DFT results

We ran PBEsol on Si2GeC in P-4m2, tetragonal (remark: doubtful: the cell and its end members may not have kept one structure) and found that its ΔE_mix vs. F-43m SiC and F-43m SiGe is 408.5 meV per atom.